Calculated properties

| formula | system | functional | remark | bond cleavage energy at 0 K [eV] |
|---|---|---|---|---|
| the gas-phase dissociation SnH2(NMe2) → SnH(NMe2) + H | - | PBE0-D3(BJ)//ωB97X-D3(BJ) | not checked against measurements | 1.49 |
| gas-phase dissociation ZrMeF → ZrF + CH3 | - | r2SCAN-D4//ωB97X-D3(BJ) | not checked against measurements; a ground state's spin is unsure | 2.97 |
| the gas-phase dissociation SiMe2(tBu) → SiMe2 + tBu | - | r2SCAN-D4//ωB97X-D3(BJ) | not checked against measurements | 2.30 |
| Cl atom loss from gaseous CHCl to form CH | - | CCSD(T)//ωB97X-D3(BJ) | not checked against measurements; a ground state's spin is unsure; spin-contaminated | 3.94 |
| F atom loss from gaseous GeFCl3 to form GeCl3 | - | r2SCAN-D4//ωB97X-D3(BJ) | not checked against measurements | 4.99 |
| gas-phase dissociation IrCp(chd) → IrCp + chd | chd: 1,3-cyclohexadiene | ωB97M-V//ωB97X-D3(BJ) | not checked against measurements | 4.75 |
| the gas-phase dissociation CrS2 → CrS + S | - | PBE0-D3(BJ)//ωB97X-D3(BJ) | not checked against measurements | 3.21 |
| dissociation of gaseous P(SiH3) into P and SiH3 | - | ωB97M-V//ωB97X-D3(BJ) | not checked against measurements | 2.72 |
| the gas-phase dissociation Mg(NH2)2 → Mg(NH2) + NH2 | - | ωB97M-V//ωB97X-D3(BJ) | not checked against measurements | 3.68 |
| Br atom loss from gaseous IrOBr3 to form IrOBr2 | - | r2SCAN-D4//ωB97X-D3(BJ) | not checked against measurements | 1.95 |
| the gas-phase dissociation Hacnac → acnac + H | parent molecule: 4-methylamino-3-penten-2-one, acnac: the neutral radical of the 4-methylamino-3-penten-2-onato ligand | ωB97M-V//ωB97X-D3(BJ) | not checked against measurements | 4.07 |
| I atom loss from gaseous FeI2(CO)2 to form FeI(CO)2 | - | ωB97M-V//ωB97X-D3(BJ) | not checked against measurements; a ground state's spin is unsure | 2.03 |
| H atom loss from gaseous CH2FCH2F to form CH2FCHF | parent molecule: 1,2-difluoroethane | B2GP-PLYP-D3(BJ)//ωB97X-D3(BJ) | not checked against measurements | 4.12 |
| gas-phase dissociation NbMe2 → NbMe + CH3 | - | CCSD(T)//ωB97X-D3(BJ) | not checked against measurements | 2.83 |
| Cl atom loss from gaseous HfCl2 to form HfCl | - | ωB97M-V//ωB97X-D3(BJ) | not checked against measurements | 5.26 |
| the gas-phase dissociation GeCl3(NEt2) → GeCl3 + NEt2 | - | B2GP-PLYP-D3(BJ)//ωB97X-D3(BJ) | not checked against measurements | 3.15 |